Computed values

We ran PW91 on NiPdIr2Si2Ge2 (space group Pm, monoclinic) and found that its density of states within about 0.4 eV of the Fermi level is 0.272 states/eV per atom. When C15 Pt2Ca is calculated with r²SCAN, the density of states within about 0.4 eV of the Fermi level is 0.565 states/eV per atom.